DFT results

We ran HSE06 on Cu₂Te₃ in C2/m and found that its calculated Eg (with SOC) is 0.00 eV.
When YHAt2 in P63/mmc is calculated with r2SCAN+rVV10, the electron DOS mass mde is 3.5 m_e, the effective density of states for electrons at T = 300 K is 1.6e+20 cm^-3, the energy separation to the next conduction band is 0.45 eV, the effective mass of a hole (m*h) is 0.92 m_e, the hole density-of-states effective mass is 1.6 m_e and the effective density of states for holes at T = 300 K is 5.1e+19 cm^-3.
When NbHfCa₂As₄ in P2/m is calculated with r²SCAN (remark: metallic, and in good metals electrons carry most of the heat), the K/μ is 1.53, the longitudinal speed of sound is 5.03 km s⁻¹, the vt is 2.97 km s⁻¹, the average sound speed v_avg is 3.29 km s⁻¹, the Debye temperature (ΘD) is 350 K and the κph,min is 0.78 W m⁻¹ K⁻¹.
When C₁₄H₉BrN₂ in P2₁ is calculated with r2SCAN+rVV10, the distance to the convex hull is 266 meV atom⁻¹, the cohesive energy Ec is 5.34 eV per atom and the ρ is 1.76 g/cm³.
We ran r²SCAN on CeLi₂Se₂S in Cmmm and found that its heat of formation is -1.67 eV per atom.
We ran r²SCAN on CuPtPd₂ in Cmcm and found that its absolute value of the nuclear quadrupole coupling constant of copper is 1.95 MHz and its Cu NQR frequency ν_NQR (highest line) is 1.01 MHz.
When CaRhGaGe2 in I-4m2 is calculated with r²SCAN, the ρ is 6.52 g/cm³.
When Ca2ZnBiSb in Pmmn is calculated with r2SCAN+rVV10 shifted to the HSE06 gap, the calculated absorption threshold measured from the band-gap energy is 0.54 eV, the photon energy at which the direct absorption coefficient reaches 10 μm⁻¹ is 1.81 eV, the absorption coefficient at 589 nm from direct transitions is 27 per μm and the theoretical maximum power conversion efficiency of a 0.5 μm thick solar cell from direct absorption is 3.1 %.